{"formula": "Cd2ZnTe3", "sg": "C2, No. 5", "xc": "PET-MAD-S 1.6 (machine-learned potential)", "volume [A^3/atom]": 32.8}
{"formula": "CaMn2SnO6", "sg": "R3, No. 146", "case": "Cd-on-Mn substitution (site 2 of 2), 1 out of 8", "xc": "PBEsol", "computed electronic gap between occupied and empty levels [eV]": 0.152}
{"formula": "Ti7NbN8", "sg": "R-3m, No. 166", "case": "H-on-N substitution (site 2 of 4), with 12.5% hydrogen", "xc": "r2SCAN", "DOS within ~0.4 eV of EF [states/eV per atom]": 0.382}
{"formula": "K2CdSnS4", "sg": "I-4, No. 82", "case": "(100) surface plane, film thickness 10.9 Å", "xc": "LDA", "remark": "doubtful: it includes the strain energy of another functional's geometry", "surface energy [J m-2]": 0.36}
{"formula": "In3Ga3B2As8", "sg": "Pm, No. 6", "xc": "HSE06", "computed largest spacing between adjacent energy levels near the Fermi level [eV]": 0.457, "computed electronic gap between occupied and empty levels [eV]": 0.457}
{"formula": "NbWMo2Si8", "sg": "I4/mmm, No. 139", "case": "neutral Si-site vacancy (next to 4 Mo, 1 Nb and 5 Si), 24 atoms per supercell", "xc": "r2SCAN", "DOS within ~0.4 eV of EF [states/eV per atom]": 0.350}
{"formula": "Hf2TiGeO8", "sg": "Pmmm", "xc": "r2SCAN", "computed largest spacing between adjacent energy levels near the Fermi level [eV]": 2.376, "computed electronic gap between occupied and empty levels [eV]": 2.376}
{"formula": "TaNbCrFe", "sg": "P4mm, No. 99", "case": "(110) surface plane, film thickness 4.3 Å", "xc": "HSE06", "DOS within ~0.2 eV of EF [states/eV per atom]": 0.636, "degree of spin polarisation around EF [%]": -16.37, "largest atomic spin magnetic moment [Bohr magnetons]": 2.975}
{"formula": "ScAuIn", "sg": "P-6m2, No. 187", "case": "(11-20) surface plane, film thickness 11.6 Å", "xc": "HISS", "DOS within ~0.2 eV of EF [states/eV per atom]": 0.464}
{"formula": "RbVOBr4", "sg": "C2, No. 5", "xc": "HISS", "remark": "doubtful", "computed largest spacing between adjacent energy levels near the Fermi level [eV]": 2.492}
{"formula": "TaPd2Cu", "sg": "I4/mmm, No. 139", "xc": "r2SCAN", "volume [A^3/atom]": 14.5}
{"formula": "MgY2HfO6", "sg": "P2_1/c, No. 14", "xc": "HSE06", "lattice parameter along the a axis [angstrom]": 5.390, "lattice constant b [angstrom]": 5.657, "lattice parameter c [angstrom]": 9.502, "density ρ [g/cc]": 6.542, "average distance from each atom to its closest neighbor [angstrom]": 2.101, "conventional-cell β [°]": 123.4}
{"formula": "reidite (zirconium orthosilicate)", "sg": "I4_1/a, No. 88", "case": "In-on-Si substitution, 1 out of 10", "xc": "optB88-vdW", "remark": "doubtful: it includes the strain energy of another functional's geometry", "ΔE_sub [eV]": 6.22}
{"formula": "GeSb2Se2Te2", "sg": "R-3m, No. 166", "xc": "MACE-MPA-0 (machine-learned potential)", "E_f [eV/atom]": -0.05}
{"formula": "VSn2S5Se", "sg": "Cm, No. 8", "case": "nanosheet, layer number N = 1", "xc": "rVV10", "cleaving energy [J m-2]": 0.37}
{"formula": "La3W2N6", "sg": "I4/mmm", "xc": "r2SCAN", "computed band gap [eV]": 0.00}
{"formula": "Pd", "sg": "Fm-3m", "case": "(111) surface, 17.9 Å film", "xc": "r²SCAN+rVV10", "DOS within ~0.2 eV of EF [states/eV per atom]": 2.175}
{"formula": "HfTiTe4", "sg": "P2/m, No. 10", "case": "nanosheet, layer count 2", "xc": "rVV10", "computed band gap [eV]": 0.00}
{"formula": "Mo3Cr", "sg": "Pm-3n", "case": "Co substituting for Cr, 1 in 8", "xc": "PBEsol", "ΔE_sub [eV]": -0.21}
{"formula": "VMo4GeSi2", "sg": "I4/mcm", "case": "(101) surface, 4.3 Å film", "xc": "HSEsol", "DOS within ~0.2 eV of EF [states/eV per atom]": 0.403}
{"formula": "Ir8Ni", "sg": "I4/mmm, No. 139", "case": "(110) surface plane, film thickness 11.4 Å", "xc": "SevenNet-0 (machine-learned potential)", "surface energy [J m-2]": 2.49}
{"formula": "HgIn4P4S", "sg": "R3m", "case": "As substituting for S, 1 in 4", "xc": "r2SCAN", "remark": "doubtful: the moment doesn't fit the electron count, so bands are partly filled on this k-mesh", "total spin moment ms of the cell [Bohr magnetons]": 0.553, "largest atomic spin magnetic moment [Bohr magnetons]": 0.149}
{"formula": "UV2O6", "sg": "P-31m", "xc": "OFR2", "remark": "doubtful", "DOS within ~0.2 eV of EF [states/eV per atom]": 0.606, "degree of spin polarisation around EF [%]": 99.99}
{"formula": "La4PbGeI4", "sg": "C2/m, No. 12", "xc": "r²SCAN+rVV10", "remark": "doubtful: it includes the strain energy of another functional's geometry", "ΔH_mix relative to La2PbI2 (R-3m) and La2GeI2 (R-3m) [meV/atom]": 7.652}